Calculated properties

Compound & Case & Theory & Remark & Result \\
\hline
RuH2(PF3) adsorbed on Ru(0001) & - & rev-vdW-DF2 & - & net Bader charge of the adsorbate -0.38 e; adsorption-induced work function change at a coverage of one adsorbate per 1.02 nm² 0.10 eV; highest harmonic vibrational frequency of the adsorbate 1601 cm-1 \\
Ru(EtCp)2 adsorbed on chlorinated monoclinic HfO2(-111), with 2.3 terminal Cl and 6.9 bridging Cl per nm² & molecular adsorption, coverage 0.76 nm⁻² & r²SCAN+rVV10 & - & net Bader charge of the adsorbate 0.01 e; change in vacuum level on adsorption -0.13 eV \\
N2H4 adsorbed on dried amorphous SiO2, with strained, exposed Si and 1.4 free OH per nm² & coverage 0.69 per nm², intact & r²SCAN+rVV10 & one small patch, and a learned potential made the glass; the surface is metastable, as it has a lower form & net Bader charge of the adsorbate 0.07 e; change in vacuum level on adsorption -0.71 eV \\
Si(100)-(2×1) with one OH and one H on each dimer (OH all on the same side of the row) and adsorbed Si$_{2}$Cl$_{6}$ & molecular adsorption, coverage 0.85 nm⁻² & r²SCAN+rVV10 & - & net Bader charge of the adsorbate -0.02 e; change in vacuum level on adsorption 0.27 eV \\
Cl-precovered Mo(110) (5.3 Cl per nm²) with adsorbed OH & lateral cell area: 1.12 nm² & rev-vdW-DF2 & - & net Bader charge of the adsorbate -0.60 e; work-function difference between the surface with and without the adsorbate -0.16 eV; highest harmonic vibrational frequency of the adsorbate 3591 cm-1 \\
SiCl$_{3}$/Rh(111) adsorption system & - & rev-vdW-DF2 & - & net Bader charge of the adsorbate 0.14 e; adsorption-induced work function change at a coverage of one adsorbate per 1.01 nm² -0.05 eV; highest harmonic vibrational frequency of the adsorbate 526 cm-1 \\
atomic F on AlN(0001) with three OH and one H$_{2}$O per four top Al atoms & θ = 1.00 nm⁻² & r²SCAN+rVV10 & the slab has an unscreened polarization field; the surface is metastable, as it has a lower form; a bond of the surface opens & net Bader charge of the adsorbate -0.90 e; change in vacuum level on adsorption -0.02 eV; absolute value of the Hirshfeld magnetic moment on the adsorbate 0.00 Bohr magnetons \\
NiCp2 adsorbed on Ir(111), with a quarter layer of O in fcc hollows (2×2) & molecular adsorption, coverage 0.98 nm⁻² & r²SCAN+rVV10 & partly dissociated, with a bond stretched by over 18% & net Bader charge of the adsorbate 0.44 e; ΔΦ$_{ads}$ -1.59 eV; absolute value of the Hirshfeld magnetic moment on the adsorbate 1.06 Bohr magnetons \\
InEt3 adsorbed on bare amorphous InGaZnO4 & molecular adsorption, coverage 0.86 nm⁻² & r²SCAN+rVV10 & one small patch, and a learned potential made the glass; at best metastable, as a reacted form is lower in r2SCAN+rVV10 & net Bader charge of the adsorbate 0.13 e; change in vacuum level on adsorption -0.63 eV \\
SiHMe3 adsorbed on bare CoSi2(111), ending in a Si-Co-Si trilayer & coverage 0.91 per nm², intact & r²SCAN+rVV10 & at best metastable, as a reacted form is lower in r2SCAN+rVV10 & net Bader charge of the adsorbate 0.01 e; ΔΦ$_{ads}$ -1.19 eV \\
SiF$_{2}$I on MnP-type RhSi(011), Si-terminated, in the b < a < c axis setting & - & rev-vdW-DF2 & some starts fell apart, so it may be short-lived & net Bader charge of the adsorbate 0.00 e; adsorption-induced work function change at a coverage of one adsorbate per 1.58 nm² 0.16 eV; highest harmonic vibrational frequency of the adsorbate 821 cm-1 \\
atomic iodine on the silicon-terminated (112) face of tetragonal MoSi$_{2}$ precovered with molybdenum at 19.4 atoms/nm² & lateral cell area: 1.24 nm² & rev-vdW-DF2 & the surface itself rearranges; the layer rearranges into a lower form than its reference & net Bader charge of the adsorbate -0.45 e; work-function difference between the surface with and without the adsorbate 0.12 eV; highest harmonic vibrational frequency of the adsorbate 121 cm-1 \\